DFT results

With LDA, we obtain for K2AuBi [Cmcm] a bulk modulus of 21 GPa.
Calculations on BeCd2HgTe4 (beryllium cadmium mercury telluride) [I-42m, tetragonal] with GAM yield a conduction-band effective mass of 0.05 m_0.